r2SCAN with a full core hole predicts that an O atom (neighbours Ga at 1.89 Å (which has 4 O), Zn at 1.94 Å (4 O), In at 2.17 Å (5 O), Zn at 2.21 Å (4 O)) in underdense amorphous InGaZnO4 of density 5.24 g/cm³ (defect-free, quenched sample 1, 1 eV broadening, energy scale calibrated to ZnO's measured peak) (remark: such values missed their lab check; a learned potential made the glass) has an oxygen K-edge photoabsorption onset (defined by σ reaching 0.25 Mb) of 532.48 eV, an E_centroid (O K-edge XAS, 528–548 eV) of 538.13 eV and an energy position E_max of the only O K-edge XAS maximum of 536.3 eV.
HSE06 on r2SCAN geometries predicts that a Zn atom (bonded to 3 O; 2.13 Å from the defect) at an O vacancy (charge +2; the missing O was bonded to 1 Ga and 2 Zn; nearest metals Zn at 2.1 Å, Ga at 2.5 Å, Zn at 2.5 Å, Ga at 2.6 Å and Ga at 3.7 Å) in amorphous Ga-Zn oxide (Ga:Zn = 1:2) (remark: such values missed their lab check; a learned potential made the glass) has a C_Q(⁶⁷Zn) of 55.1 MHz.
rev-vdW-DF2//r2SCAN+rVV10 gives the reaction O-H* + Hf(NMe2)4 → O-Hf(NMe2)3* + HNMe2 (Hf(NMe2)4 = tetrakis(dimethylamido)hafnium) at a full inhibitor layer of bis(dimethylamino)dimethylsilane (bound by SiMe2(NMe2)2 + H* → SiC4H12N* + C2H7N; 0.7 per nm²) on methylated amorphous SiO2 with 2.8 Si-CH3/nm² and 1.4 OH/nm² (model of SiOCH) (1.45 nm² cell) (remark: not checked against measurements; one patch of a glass that a learned potential made; the slab may have a lower form) a ΔE_rxn (separated reactants → adsorbed products) of -1.40 eV and a net reaction energy with reactants and products at infinite separation of -0.73 eV.
r2SCAN+rVV10 predicts that the reaction Si-O + NH3 → Si-NH2 + H-O of one molecule with one Si-O bond in amorphous SiO_x (x = 1.75) in a supercell of composition Si40O70 (at one 1.63 Å bond picked as typical, with the attacked Si bonded to 3 O and 1 Si, and the leaving O to 2 Si at an angle of 147° to the bond, with the molecule beside it, before it reacts) (remark: the glass is a bond-switching model; other bonds change too) has a q_Bader(attacked Si) of 2.30 e, a q_Bader(leaving O) of -1.64 e, a QTAIM charge of the molecule's N atom of -1.37 e and a Bader charge on the transferred H atom of 0.46 e.
optB88-vdW//r2SCAN+rVV10 gives the reaction [S]* + Ta(NtBu)(NMe2)3 → NMe2* + [S]Ta(NtBu)(NMe2)2 (Ta(NtBu)(NMe2)3 = (tert-butylimido)tris(dimethylamido)tantalum) at a full inhibitor layer of butanethiol (bound by BuSH → C4H9* + S* + ½ H2; 2.7 per nm²), less one molecule per cell, on clean (110) surface of tungsten (1.48 nm² cell) (remark: not checked against measurements) a transition-state energy relative to the separated reactants of -0.74 eV, an activation barrier relative to the adsorbed state of 0.26 eV and a net reaction energy with reactants and products at infinite separation of 2.54 eV.
rev-vdW-DF2 gives CH3O* on Br-precovered Mo(110), 6.2 Br nm⁻² (1.12 nm² cell) (remark: this method missed its lab check on clean surfaces) an E_form (ref. CH4(g), H2O(g), H2(g)) of -0.35 eV and a coverage-induced change in adsorption energy from the clean surface (positive if weaker) of 0.18 eV.
r2SCAN+rVV10//rev-vdW-DF2 predicts that the (100) facet of IrAl intermetallic [Pm-3m] (outer planes as cut: Ir/Al/Ir/Al at depths of 0.0/1.5/3.0/4.5 Å) (remark: not checked against measurements) has a surface energy σ (at mid-range chemical potentials) of 3.9 J/m^2.
transition-state theory on HSE06-D3(BJ)//r2SCAN+rVV10 predicts that the reaction O-[C5H13O2Si]* + Hf(OtBu)4 → O-Hf(OtBu)3* + [C5H13O2Si]OtBu* (Hf(OtBu)4 = tetrakis(tert-butoxo)hafnium) at a full inhibitor layer of trimethoxy(propyl)silane (bound by Si(nPr)(OMe)3 + H* → SiC5H13O2* + CH4O; 2.5 per nm²) on amorphous HfO2 with 6.7 OH per nm² (1.19 nm² cell, gas at 10 Pa) (remark: not checked against measurements; a higher saddle may lie on the way; an unconfirmed saddle; one patch of a glass that a learned potential made; other bonds change too; with estimated vibrations) has a log10 kr (reverse reaction, kr in s⁻¹) at 250 °C of 3.0.
DFT (r2SCAN) predicts that the hydrogen–vacancy complex (H_i–V_Hf) in hafnium zirconium oxide (HfZrO4) [Pc] (polar orthorhombic phase, Hf and Zr in alternate (001) planes, charge -3, C1 symmetry, atom: the defect's H, with 1 O as neighbours) has a highest local vibrational mode (LVM) frequency with only this atom allowed to move of 3603 cm⁻¹, an Einstein wavenumber along the intermediate principal axis (all other atoms fixed) of 799 cm⁻¹ and a ν̃_E (softest axis, all other atoms fixed) of 450 cm⁻¹.
PBEsol ΔSCF on r2SCAN geometries predicts that Sn on Ge's site in diamond-cubic Ge [Fd-3m] (at the measured lattice, charge 0, atom: Ge with 3 Ge at 2.44 Å and 1 Sn at 2.58 Å, 2.6 Å from the defect) (remark: such values missed their lab check; one k-point can split like atoms by about 0.3 eV) has a change in germanium 2p binding energy from its perfect-crystal value of -0.09 eV.
ωB97X-D3(BJ) gives gaseous Sb(SH)⁺ (doublet, cation of: (sulfanyl)antimony) a distance between the antimony and sulfur atoms of 2.276 Å.
DFT (r2SCAN) predicts that B-doped Σ3 (112)[1-10] symmetric tilt grain boundary of fcc Rh (most stable site, one solute atom per 0.71 nm²) has a shortest B–Rh interatomic distance involving the solute of 2.07 Å, a net Bader charge of the B solute of 0.20 e and a boron solute atomic volume from Voronoi analysis of 9.4 Å^3.
HSE06 ΔSCF on r2SCAN+rVV10 geometries gives a C atom (bonded to 2 H, O and C; C-O 1.44 Å, C-C 1.51 Å; one of 3 alike) of intact adsorbed Si(OEt)4 on bare (100)-oriented silicon surface with asymmetric dimers in a primitive (2×2) pattern (coverage 0.85 per nm²) (remark: its lab check passed, but had no case like this; at best metastable, as a reacted form is lower) a C 1s binding energy (referenced to the vacuum level of the adsorbate-free surface, calibrated to one measured line) of 292.17 eV.
harmonic transition-state theory on rev-vdW-DF2 predicts that SiHN(C(CH3)(NCH(CH3)2))(CH(CH3)2)* dissociation to H* + SiN(C(CH3)(NCH(CH3)2))(CH(CH3)2)* over the nickel-terminated (100) facet of δ-Ni2Si (lattice constants b < a < c) (remark: this method missed its lab check on barriers; the surface itself rearranges) has a log10(kf/s⁻¹) at 200 °C of 13.0, a log10(kf/s⁻¹) at 300 °C of 13.1, a log10(kf/s⁻¹) at 400 °C of 13.1 and a lg(k_rev/s⁻¹) at 300 °C, site-normalised, unit coverages of 11.2.
rev-vdW-DF2 predicts that ScCl/Al3Sc(111) with mixed Al/Sc termination has a Bader net charge Q_ads of 0.45 e, an adsorption-induced work function change at a coverage of one adsorbate per 1.16 nm² of -0.44 eV and a highest harmonic vibrational frequency of the adsorbate of 312 cm⁻¹.
RPBE//r2SCAN+rVV10 gives the etch reaction HfF4(s) + 3 Hhfac(g) → HfF(hfac)3(g) + 3 HF(g) of bulk solid phase of HfF4 [C2/c] (remark: only r2SCAN+rVV10 has a lab check's verdict) an overall reaction energy, normalized per atom removed of 1.31 eV.